r2SCAN meta-GGA gives BaCuF5 in Immm a magnetic moment of 0.00 μ_B/atom.
r²SCAN+rVV10 predicts that rhombohedral TiPtBi in No. 166 has an absorptive part ε2 of the interband dielectric function averaged from 800 to 2500 nm of 16.